DFT results

* an isolated pair of neutral Mn and Nb atoms, lowest electronic state found, relative to the separate atoms: scalar-relativistic LDA (remark: not checked against measurements) potential energy of interaction with the atoms 0.25 Å apart 10440.6 eV, potential energy of interaction with the atoms 0.3 Å apart 6874.2 eV, potential energy of interaction with the atoms 0.35 Å apart 4570.9 eV, potential energy of interaction with the atoms 0.4 Å apart 3176.0 eV, potential energy of interaction with the atoms 0.45 Å apart 2277.0 eV, potential energy of interaction with the atoms 0.5 Å apart 1662.4 eV